HSE06 hybrid DFT predicts that the Hf_In–Fᵢ pair in bixbyite indium sesquioxide [Ia3̄, #206] (charge +1, spin 1/2, on the In site with 6 O at a mean 2.19 Å, about C1 symmetry, nucleus: In with 6 O at 2.09 to 2.23 Å, 2.13 Å from the atom with the most spin) (remark: a lower, rearranged state exists) has a quadrupole coupling eQVzz/h of ¹¹⁵In of 135 MHz, a field-gradient asymmetry η of 0.57, a net spin on the atom (in its Voronoi cell) of -0.005 electrons, a net s spin on the atom (in its PAW sphere) of -0.004 electrons and a net p spin on the atom (in its PAW sphere) of -0.006 electrons. PBEsol on HSE06 geometries predicts that a W_Ga center in indium gallium zinc oxide (InGaZnO₄) [P2/m, #10] (Ga and Zn ordered in rows, charge +1, spin 1, about Cs symmetry, nucleus: In with 6 O at 2.14 to 2.23 Å, 3.69 Å from the atom with the most spin, mean of 2 alike) has a quadrupole coupling eQVzz/h of ¹¹⁵In of 148 MHz and a net spin on the atom (in its Voronoi cell) of 0.011 electrons. PBEsol on HSE06 geometries predicts that In on Sn's site next to interstitial H in rutile SnO2 [P42/mnm] (charge +1, spin 1/2, about C1 symmetry, nucleus: In with 6 O at 2.06 to 2.31 Å, part of the defect, 2.3 Å from the atom with the most spin) has a quadrupole coupling eQVzz/h of ¹¹⁵In of 193 MHz and a net spin on the atom (in its Voronoi cell) of -0.004 electrons.